At the r2SCAN level, Rh₃AuZn₂ (space group P4/mmm) shows an average DOS within approximately ±0.4 eV of the Fermi level of 1.027 states/eV per atom and a Γ-point frequency of the computational cell's topmost phonon branch of 253.5 cm⁻¹.
At the LAK level, TiO (space group P-6m2) shows an average DOS within approximately ±0.4 eV of the Fermi level of 0.068 states/eV per atom.
According to HSE12, NbS (space group Cmcm) has an average DOS within approximately ±0.4 eV of the Fermi level of 0.469 states/eV per atom.
According to r2SCAN, PtCu₅ (space group P2/m) has an average DOS within approximately ±0.4 eV of the Fermi level of 0.310 states/eV per atom and a Γ-point frequency of the computational cell's topmost phonon branch of 252.8 cm⁻¹.
According to WC+SOC, ZrTe₂ (space group Fd3̄m) (at the lattice parameters of TiTe₂) has an average DOS within approximately ±0.4 eV of the Fermi level of 0.345 states/eV per atom.
According to r²SCAN+SOC, HfZr₅C₃N₃ (space group P3m1) (at the lattice parameters of HfNb₅C₃N₃) has an average DOS within approximately ±0.4 eV of the Fermi level of 0.218 states/eV per atom.
According to PBEsol, LaSn (space group P2₁/m) has an average DOS within approximately ±0.4 eV of the Fermi level of 0.792 states/eV per atom.
According to r2SCAN, Nb₈NiRu₃ (space group C2/m) has an average DOS within approximately ±0.4 eV of the Fermi level of 0.926 states/eV per atom and a Γ-point frequency of the computational cell's topmost phonon branch of 252.0 cm⁻¹.
According to PBEsol, HfZr₂Co₆Sn₃ (space group Immm) has an average DOS within approximately ±0.4 eV of the Fermi level of 0.489 states/eV per atom, a spin polarisation near the Fermi level of -1.86 %, a VRH shear modulus G of 83.52 GPa, a VRH Young's modulus of 216.2 GPa, a largest local magnetic moment (spin contribution) of 1.064 μ_B and a ν_VRH of 0.295.
According to optB88-vdW, SrCaN4 (space group C2) has an average DOS within approximately ±0.4 eV of the Fermi level of 0.480 states/eV per atom.
At the r2SCAN level, AgGaSe₂ (space group Amm2) shows an average DOS within approximately ±0.4 eV of the Fermi level of 0.215 states/eV per atom.
At the PBEsol level, CrNb₂CN₂ (space group Immm) shows an average DOS within approximately ±0.4 eV of the Fermi level of 0.473 states/eV per atom, a VRH shear modulus G of 162.9 GPa, a VRH Young's modulus of 411.9 GPa, a largest local magnetic moment (spin contribution) of 1.956 μ_B, a ν_VRH of 0.264 and a polycrystalline longitudinal sound velocity of 8.157 km/s.